Computed values

With r2SCAN+rVV10, we obtain for tetragonal TbPO4 (110) covered by face-centered cubic Al (111) a shortest nearest-neighbour distance across the interface of 1.95 angstrom and an interface dipole of 0.664 eV.
With r2SCAN+rVV10, we obtain for tetragonal AgInS2 (101) covered by cubic Ti2C (100) a shortest nearest-neighbour distance across the interface of 2.26 angstrom and an interface dipole of -1.52 eV.
Calculations on rhombohedral MgCN2 (01-12) covered by NaCl-type GdSb (100), lattice match 2 with r2SCAN+rVV10 yield a shortest nearest-neighbour distance across the interface of 2.61 angstrom and an interface dipole of 1.27 eV.
Calculations on P-3m1 Ti2O(10-10) on Pmn21 Cu2HgSiSe4(010) with r2SCAN+rVV10 yield a shortest nearest-neighbour distance across the interface of 2.40 angstrom and an interface dipole of -0.674 eV.
Calculations on hexagonal BN (0001) covered by cubic TaC (100) with r2SCAN+rVV10 yield a shortest nearest-neighbour distance across the interface of 3.23 angstrom and an interface dipole of 0.696 eV.
With r2SCAN+rVV10, we obtain for orthorhombic Zn2SnO4 (001) [spinel (100)] covered by tetragonal CrO2 (110) a shortest nearest-neighbour distance across the interface of 1.88 angstrom and an interface dipole of 0.679 eV.
With r2SCAN+rVV10, we obtain for R-3 SbI3(0001) on Fd-3m Si(111) a shortest nearest-neighbour distance across the interface of 2.51 angstrom.
Calculations on B1 MgO (100) covered by tetragonal TaTe4 (100) with r2SCAN+rVV10 yield a shortest nearest-neighbour distance across the interface of 3.13 angstrom and an interface dipole of 0.0584 eV.
Calculations on Pnma Ni2Ge(001) on P63mc ZnO(11-20) with r2SCAN+rVV10 yield a shortest nearest-neighbour distance across the interface of 1.94 angstrom and an interface dipole of -0.0111 eV.
With r2SCAN+rVV10, we obtain for tetragonal K2MgH4 (001) covered by face-centered cubic Pt (100) a shortest nearest-neighbour distance across the interface of 1.64 angstrom and an interface dipole of 5.30 eV.
With r2SCAN+rVV10, we obtain for P4/mbm V3B2(100) on Cm AlGa3N4(010) [wurtzite (11-20)] a shortest nearest-neighbour distance across the interface of 1.58 angstrom and an interface dipole of 0.199 eV.
Calculations on rhombohedral CaCN2 (01-12) covered by hexagonal NbN (10-10) with r2SCAN+rVV10 yield a shortest nearest-neighbour distance across the interface of 2.07 angstrom and an interface dipole of 1.44 eV.